| compound | system | functional | remark | E_b/n relative to isolated adatoms (positive = attractive) [eV] | dissociation energy for loss of one atom as an isolated adatom [eV] | energy per atom relative to the bulk metal [eV] | cluster binding energy per atom with respect to atoms in vacuum (> 0 if bound) [eV] |
|---|---|---|---|---|---|---|---|
| a 2-atom Ir cluster on monolayer MoSe2 | lowest form found, unreacted with the surface | r²SCAN+rVV10 | this method missed its lab check; rests on an intact structure that is metastable against reacting with the surface; the program warned about an electronic state | 0.45 | 0.90 | 4.24 | 3.34 |